Calculated properties

According to CCSD(T)//ωB97X-D3(BJ), the dissociation of AlHBr into AlBr and H in the gas phase (remark: not checked against measurements) has a dissociation energy at 0 K of 1.50 eV.

According to DD-PBE0 on HSE06 geometries, C_O-Cu_i in alpha-quartz SiO2 (charge +1, spin 1, about C1 symmetry, nucleus: Cu with 1 C at 1.90 Å and 3 O at 2.05 to 2.11 Å, part of the defect, 1.9 Å from the atom with the most spin) (remark: transition-metal guests' couplings missed their lab check; the ground state is unsure; the orbital term is left out, and may be large) has a ⁶³Cu anisotropic HFCC T with A∥ = A_iso + 2T of 106 MHz.

According to scalar-relativistic LDA, a two-atom system of uncharged He and N in free space (ΔE = E_pair − ΣE_atom, lowest electronic state identified) (remark: not checked against measurements) has a pair potential V(r) at r = 0.05 Å of 3042.5 eV, a pair potential V(r) at r = 0.07 Å of 1969.7 eV, a pair potential V(r) at r = 0.1 Å of 1207.8 eV, a pair potential V(r) at r = 0.125 Å of 872.9 eV, a pair potential V(r) at r = 0.15 Å of 659.4 eV and a pair potential V(r) at r = 0.2 Å of 405.4 eV.

According to transition-state theory on ωB97M-V//r2SCAN+rVV10, SiH2I2 adsorbed on NH2/NH-terminated amorphous Si3N4 (4.3 NH2/nm², 4.3 NH/nm²) (1.16 nm² slab cell, gas phase at 10 Pa) (remark: not checked against measurements; one patch of a glass that a learned potential made; the adsorbed molecule has a nearly broken bond; the slab has a lower form) has a log10 θ_mol,eq (fractional, non-reactive) at 250 °C of -3.9.

At the r2SCAN meta-GGA level, an O atom (bonded to 1 In, 2 Ga and 1 Zn; 2.80 Å from the defect) at an O vacancy holding one H (charge +1; as H on metal; the missing O was bonded to 2 Ga and 1 Zn; nearest metals Ga at 1.8 Å, Zn at 2.1 Å, Ga at 2.3 Å, Zn at 2.9 Å and In at 3.2 Å) in amorphous In-Ga-Zn oxide (In:Ga:Zn = 2:1:2) (remark: such values missed their lab check; a learned potential made the glass) shows a nuclear quadrupole coupling constant C_Q of ¹⁷O of 3.05 MHz and an EFG asymmetry parameter η of 0.35.

According to r2SCAN+rVV10, (Li, B)-codoped w-ZnO with Li on 8.33% and B on 8.33% of cation sites (0 GPa, Zn40Li4B4O48 quasirandom supercell, single configuration) has an effective coordination number of O of 3.2 and a mean O bond length of 1.808 angstrom.

According to r2SCAN-D4//ωB97X-D3(BJ), the gas-phase ion-pair formation e⁻ + Ph → C6H4⁺ (SMILES c1ccccc#1) + H⁻ + e⁻ (parent molecule: phenyl radical) (remark: not checked against measurements) has a thermodynamic threshold energy at 0 K of 12.33 eV.

According to PBEsol ΔSCF on r2SCAN+rVV10 geometries, a C atom (in C6H15HfN2; bonded to 3 H and C; C-C 1.51 Å) of the adsorbed product of the step O-Hf(NEtMe)3* → O-Hf(NEtMe)(NMeCHMe)* + HNEtMe (earlier: Hf(NEtMe)4 binds at O-H and loses NEtMe as HNEtMe) on hydroxylated (-111) face of monoclinic-phase HfO2 bearing 2.3 terminal and 2.3 bridging OH groups per square nanometer (at a coverage of 0.76/nm²) (remark: its lab check passed, but had no case like this; the product may have lower forms) has a BE(C 1s) relative to E_vac of the surface prior to adsorption (single-line experimental calibration) of 289.57 eV.

According to HSE06 hybrid DFT, Fe on In's site in bixbyite In2O3 in Ia-3 (charge +1, spin 2, on the In site with 6 O at a mean 2.19 Å, about C2 symmetry, nucleus: O with 1 Fe at 1.87 Å and 3 In at 2.29 to 2.39 Å, 1.87 Å from the atom with the most spin, mean of 2 alike) has a smallest-magnitude principal value of the ¹⁷O hyperfine tensor of 4.92 MHz, a ¹⁷O HFC principal value Aii (second largest in magnitude) of -8.57 MHz, a ¹⁷O principal hyperfine coupling constant (largest in magnitude) of -13.4 MHz and a core-polarization contribution to the ¹⁷O isotropic hyperfine coupling constant of -0.96 MHz.

According to optB88-vdW//rev-vdW-DF2, the decomposition of surface-bound CF3 to surface-bound CF2 and fluorine adatom on Mo(110) (remark: the same calculation in rev-vdW-DF2 missed its lab check; further bonds break past the saddle) has an activation barrier relative to the adsorbed reactant of 0.07 eV.

At the r2SCAN meta-GGA level, an O atom (neighbours Zn at 2.05 Å (which has 4 O), In at 2.12 Å (5 O), In at 2.12 Å (6 O), Zn at 2.16 Å (5 O); 2.39 Å from the defect) at an O vacancy holding two H (charge +1; as two H on metals; the missing O was bonded to 2 In and 2 Zn; nearest metals Zn at 1.9 Å, In at 2.1 Å, In at 2.3 Å, Zn at 3.0 Å and Zn at 3.4 Å) in a-In-Zn-O (cation ratio In:Zn = 1:2) (remark: a learned potential made the glass; this form is never the stable one in HSE06) shows an A_iso(¹⁷O) of -29.0 MHz, a smallest-magnitude principal value of the ¹⁷O hyperfine tensor of -12.5 MHz, a principal ¹⁷O HFCC (middle in magnitude) of -12.6 MHz and a principal ¹⁷O hyperfine coupling constant of largest magnitude of -61.8 MHz.

According to r2SCAN+rVV10, initially bare rutile TiO2(110), after adsorbing 7.8 HBr per nm² (1.15 nm² cell) (remark: from a provisional projection; sensitive to the slab's thickness) has an initial mean ICOHP of intact O–Ti backbonds, surface O later bonded to 1 added H of -6.06 eV and a ⟨ICOHP⟩ of intact O–Ti backbonds, after modification, surface O with 1 added H of -3.97 eV.

At the PBEsol (partly with r2SCAN force constants) + T-matrix and Boltzmann transport level, a Te_C center in cubic diamond (C) (charge state -1, 1 unpaired electron, off-center Te, free-carrier scattering neglected, defect concentration 1×10²⁰ cm⁻³) (remark: the same calculation in r2SCAN missed its lab check on dopants that give free carriers; leaves out scattering by the defect's spin or reorientation; from a small supercell, whose images affect the defect strongly) shows a lattice thermal conductivity κL at 200 K of 499 W/m·K, a lattice thermal conductivity κL at 400 K of 290 W/m·K and a lattice thermal conductivity κL at 600 K of 276 W/m·K.

At the DFT (PBEsol) level, (Dy, Ta) co-doped rutile TiO2 with 1 Dy and 1 Ta on Ti sites in 8 formula units (most stable configuration found, cell and ions fully relaxed, Cm symmetry, ideal rutile axes (a ≤ b)) (remark: the same calculation in PBEsol on the r2SCAN+rVV10 structure missed its lab check) shows a clamped-ion permittivity ε∞,a of 6.15, an ε^∞_bb of 6.15 and an ε∞ along c of 7.19.

At the DD-PBE0 level, interstitial H in amorphous In-Zn oxide (In:Zn = 1:5) (150-atom sample no. 1, Fermi level at the conduction band minimum, against ½H2) (remark: a learned potential made the glass; not checked against measurements) shows a min. E_f over sites (charge state +1) of -0.90 eV, a minimum E_form over sites (q = -1, non-hydride structures omitted at q = -1) of 0.49 eV and an energy of formation at the most favourable site as a hydroxyl group with two neighbouring trapped electrons (charge -1) of -0.11 eV.

At the detailed balance with unit sticking on RPBE//rev-vdW-DF2 level, WF6 adspecies on the Si termination of tetragonal WSi2(112) (remark: the same calculation in rev-vdW-DF2 missed its lab check on binding energies) shows a desorption rate constant at 200 °C, log10(k/s⁻¹) of 13.0, a desorption rate constant at 300 °C, log10(k/s⁻¹) of 13.3 and a desorption rate constant at 400 °C, log10(k/s⁻¹) of 13.5.

According to ωB97X-D3(BJ), the gas-phase transition state leading from HF + Si(NH2)4 to NH3 + SiF(NH2)3 (singlet path; second reactant: a molecular model of an amino group; surface modeled: silicon nitride) has a Si···F separation in the nascent bond of 2.31 angstrom and a Mayer bond index for the forming Si-F bond of 0.30.

At the LAK + Landauer transport level, the Mg impurity in a Σ3 [1-10](112) symmetric tilt boundary of FCC Cu (on Cu sites, solute coverage 6.39 atoms/nm²) (remark: the same calculation in r2SCAN missed its lab check on pure metals' clean boundaries; the solute changed the boundary's structure; may not be converged) shows a solute-induced increase in specific grain boundary resistance of 0.052 fΩ m², an AR of 0.161 fΩ m², a ⟨R⟩, average electron reflection probability of 15.4 % and a conductance per area from the Landauer formula of 0.9526 ×10¹⁵ S/m².

According to DFT-LDA, a rutile TiO2 supercell (12 formula units) containing 1 oxygen vacancy and 2 Ga substituting for Ti (lowest arrangement found, stress-free, space group Pmm2, the ideal rutile cell's axes a ≤ b) (remark: not checked against measurements; the cell is polar, so this may be a frozen ferroelectric's response; undoped rutile TiO2 comes out much too soft; includes local shifts around the defects) has a polarization P from ionic displacements and formal charges of 1.9 μC cm⁻².

At the scalar-relativistic MP2 level, a two-atom system of uncharged Cl and Nb in free space (energies in the center-of-mass system, collision at zero impact parameter, lowest state found) (remark: not checked against measurements) shows a distance of closest approach at 30 eV of 1.304 angstrom, a distance of closest approach at 100 eV of 1.035 angstrom, a distance of closest approach at 300 eV of 0.795 angstrom, a distance of closest approach at 1000 eV of 0.544 angstrom and a distance of closest approach at 3000 eV of 0.3721 angstrom.

At the HSE06 ΔSCF on r2SCAN+rVV10 geometries level, a surface In atom (bonded to 4 O, and to F of the adsorbate; 1.4 Å below the adsorbate-free surface's top heavy atom) beside intact adsorbed SiF4 on amorphous InGaZnO4 with 6.9 OH per nm² (coverage 0.86 per nm²) (remark: its lab check passed, but had no case like this; one small patch, and a learned potential made the glass; the surface is metastable, as it has a lower form; its calibration, in a metal, may not carry over; a bond of the surface opens) shows a BE(In 3d5/2) relative to E_vac of the surface prior to adsorption (single-line experimental calibration) of 450.22 eV.

According to r2SCAN+rVV10, MoCl5 adsorbed on a full inhibitor layer of CF3C2H4SH (bound by CF3C2H4SH + OH* → C3H4SF3* + H2O; 2.7 per nm²), less one molecule per cell, on amorphous Al2O3 with 7.2 OH per nm² (1.11 nm² cell) (remark: not checked against measurements; one patch of a glass that a learned potential made; the slab has a lower form) has a molecular E_ads, negative for exothermic adsorption of -1.94 eV.

At the r2SCAN+rVV10//rev-vdW-DF2 level, the reaction of adsorbed BF with adsorbed H to form adsorbed HF and adsorbed B on tungsten (110) (remark: the same calculation in rev-vdW-DF2 missed its lab check; only an estimate, as no saddle converged) shows a transition-state energy relative to the separately adsorbed reactants of 2.66 eV.

At the ωB97M-V/SMD//B3LYP-D4 level, Ga–O bond cleavage in Ga(OH)2(H2O)-OGa(OH)2(H2O) (a cluster model of Ga2O3) by HF2⁻ in aqueous solution (3 additional explicit water molecules, 1 M etchant, pathway in which the metal first binds the incoming group) (remark: this method missed its lab check; the change with temperature is unreliable; rough, as its top isn't a saddle; the metal has fewer neighbors than in many solids, so may react far more easily than its film; the metal may hold too few waters; ωB97M-V's barriers on metals are below measured ones; forms with a further bridge, which can be much lower, were left out) shows a ΔG‡ at 80 °C (maximum rise in G from the reactants or any prior minimum) of 24.4 kJ mol⁻¹ and a log10 k (Eyring, per bond, k in s⁻¹, 80 °C, 1 M etchant) of 9.3.